Calculated properties

Calculations on F_{S} in monoclinic NbS₃ [P2₁/c, monoclinic] (site 4e at 0.13 0.07 0.92) with DD-RSH-CAM (remark: further charges may be stable) yield an acceptor ionization energy (−1/0) of 0.81 eV and a charge-state transition level (−1/0) under the CBM of 0.31 eV. With DFT-r2SCAN, we obtain for the (010) face of monoclinic Ba₂YCu₅S₆ [C2/m, monoclinic] (terminated by Ba₂YCu₅S₆ over Ba₂YCu₅S₆, from the bulk band edges) an ionization potential (IP) of 4.0 eV.